ωB97M-V//r2SCAN+rVV10 predicts that the reaction [C2H3O2]* + TiCl4 → Cl* + [C2H3O2]TiCl3 at a full inhibitor layer of acetic acid (bound by AcOH + OH* → C2H3O2* + H2O; 3.4 per nm²) on a-SiO2 with an OH site density of 4.1 sites/nm² (1.45 nm² cell) (remark: not checked against measurements; an unconfirmed saddle; one patch of a glass that a learned potential made; the slab has a lower form) has an ETS relative to the separated reactants of 0.45 eV and a ΔE‡ (from the adsorbed state) of 1.32 eV.